Formula, Space group, System, Functional, Result
(010) PbSnP4N8 surface, "Cm, #8", -, r2SCAN+rVV10, surface energy 1.65 J/m²
MgZnSi2As4, "I-4, #82", -, "HSE06 with spin-orbit coupling where it matters, at 300 K", density-of-states mass of the holes in HSE06 0.36 mₑ
VCoP, P-62m, -, r2SCAN meta-GGA, density 6.87 g/cm³; energy above competing phases 38 meV/atom; cohesive energy 5.06 eV/atom; states at Fermi level 0.13 per eV per atom
Bi14Mg3Ni5As2O48, P2, -, r2SCAN+U, shear modulus 71 GPa; Young's modulus 184 GPa
Sc5SiS4, "I4/m, #87", -, r2SCAN meta-GGA, bulk modulus 98 GPa
CoNi3Sb4, Pmma, "(001) surface, slab: large", r2SCAN meta-GGA, adsorption energy of H by r2SCAN -0.31 eV; adsorption energy of S by r2SCAN -0.60 eV; adsorption energy of H less that of S by r2SCAN 0.29 eV
Li3AuO, "Pm-3m, #221", -, r2SCAN+rVV10, bulk modulus 58 GPa
In2GaAlAs4, "P2221, #17", -, HSE06 hybrid DFT, calculated least direct gap 1.16 eV; calculated band gap with spin-orbit coupling 1.05 eV